* reaction Ru(PhEt)* → Ru* + PhEt* on Ru(10-15), PhEt: ethylbenzene: harmonic transition-state theory on RPBE//rev-vdW-DF2 (remark: the barrier may be too low, as DFT didn't follow the whole path) log10 kf(200 °C) in s⁻¹ 1.8, log10 kf(300 °C) in s⁻¹ 3.7, log10 kf(400 °C) in s⁻¹ 5.1, 300 °C reverse rate constant per site at unit coverages, log10(k/s⁻¹) 4.9
* the reaction cyclo[CCH(O)CHCHCHCH]* → cyclo[CCH(O)CCHCHCH]* + H* on Mo(111): harmonic transition-state theory on rev-vdW-DF2 (remark: this method missed its lab check on barriers) log10 kf(200 °C) in s⁻¹ 5.6, log10 kf(300 °C) in s⁻¹ 7.0, log10 kf(400 °C) in s⁻¹ 8.0, 300 °C reverse rate constant per site at unit coverages, log10(k/s⁻¹) 4.4